formula & functional & remark & activation barrier relative to the adsorbed reactant [eV] \\
\hline
carbon-depositing step CCHCHCHCC* → CCHCHCHC* + C* on the (211) face of rhodium & optB88-vdW//rev-vdW-DF2 & the same calculation in rev-vdW-DF2 missed its lab check & 1.25 \\